At the r2SCAN meta-GGA level, the (100) surface of Ti3MoN2 (C2/m) (12.7 Å film) shows a mean distance to the nearest neighbour of 2.055 Å, a distance between the film's outermost nuclei of 10.96 Å and a shortest distance between two atoms of 1.990 Å. At the r2SCAN meta-GGA level, a (100)-oriented orthorhombic Mo2N surface (Pmmn) (7.2 Å thick film) shows a mean distance to the nearest neighbour of 2.086 Å, a distance between the film's outermost nuclei of 6.056 Å and a shortest distance between two atoms of 1.969 Å. According to r2SCAN meta-GGA, a (311)-oriented cubic Ra2Sn surface (Fm-3m) (10.2 Å thick film) has a mean distance to the nearest neighbour of 3.455 Å, a distance between the film's outermost nuclei of 8.789 Å and a shortest distance between two atoms of 3.335 Å. At the DFT (PBEsol) level, a (010)-oriented monoclinic Bi3InSe6 surface (P21/m) (6.2 Å thick film) shows a mean distance to the nearest neighbour of 2.649 Å, a distance between the film's outermost nuclei of 7.416 Å and a shortest distance between two atoms of 2.550 Å. According to HSE06 hybrid DFT, a (100)-oriented monoclinic Ba2Cu2Cd2S5 surface (C2/m) (19.9 Å thick film) has a mean distance to the nearest neighbour of 2.530 Å, a distance between the film's outermost nuclei of 17.86 Å and a shortest distance between two atoms of 2.294 Å. According to r2SCAN meta-GGA, a (11-20)-oriented rhombohedral Ba2IrNiZn6 surface (R-3m) (6.6 Å thick film) has a mean distance to the nearest neighbour of 2.561 Å, a distance between the film's outermost nuclei of 5.460 Å and a shortest distance between two atoms of 2.384 Å. At the HSE06 hybrid DFT level, a (100)-oriented orthorhombic KAuO2 surface (Cmcm) (4.3 Å thick film) shows a mean distance to the nearest neighbour of 2.127 Å, a distance between the film's outermost nuclei of 2.374 Å and a shortest distance between two atoms of 1.982 Å. At the r2SCAN meta-GGA level, the (001) surface of CaPdAs2 (Cmcm) (6.9 Å film) shows a mean distance to the nearest neighbour of 2.606 Å, a distance between the film's outermost nuclei of 5.013 Å and a shortest distance between two atoms of 2.403 Å. According to HSE06 hybrid DFT, the (100) surface of Cd4AsSe2I (I-42m) (9.3 Å film) has a mean distance to the nearest neighbour of 2.582 Å, a distance between the film's outermost nuclei of 7.287 Å and a shortest distance between two atoms of 2.458 Å. At the r2SCAN meta-GGA level, the (010) surface of MoPAs (Cmc21) (5.7 Å film) shows a mean distance to the nearest neighbour of 2.404 Å, a distance between the film's outermost nuclei of 4.771 Å and a shortest distance between two atoms of 2.377 Å. At the r2SCAN meta-GGA level, a (100)-oriented tetragonal BaIr2GaSn surface (P4/nmm) (8.9 Å thick film) shows a mean distance to the nearest neighbour of 2.690 Å, a distance between the film's outermost nuclei of 7.311 Å and a shortest distance between two atoms of 2.462 Å. At the r2SCAN meta-GGA level, a (010)-oriented orthorhombic NiAgIn2 surface (Imm2) (10.8 Å thick film) shows a mean distance to the nearest neighbour of 2.638 Å, a distance between the film's outermost nuclei of 9.015 Å and a shortest distance between two atoms of 2.565 Å. According to r2SCAN meta-GGA, a (100)-oriented monoclinic Pd8AuSn2 surface (C2/m) (13.3 Å thick film) has a mean distance to the nearest neighbour of 2.681 Å, a distance between the film's outermost nuclei of 12.15 Å and a shortest distance between two atoms of 2.629 Å. At the DFT (PBEsol) level, a (10-10)-oriented film of La6GaSn2 (thickness ≈ 7 Å, indices referred to the ordered cell, Ce substituted for the outermost La) shows a mean distance to the nearest neighbour of 3.098 Å, a height between the outermost atoms of 4.894 Å and a distance from a replaced site to the nearest atom of the rest of the film of 3.123 Å. At the r2SCAN+D3(BJ) level, a two-dimensional structure of monoclinic Ge3As2P (C2/m) (1-layer slab) shows a mean distance to the nearest neighbour of 2.388 Å, a height between the outermost atoms of 4.815 Å, a lattice constant a of 3.707 Å and a lattice constant b of 21.59 Å. At the HSE06 hybrid DFT level, the (0001) surface of Ag2ZrCl6 (R-3) (11.7 Å film) shows a mean distance to the nearest neighbour of 2.515 Å, a distance between the film's outermost nuclei of 8.850 Å and a shortest distance between two atoms of 2.403 Å.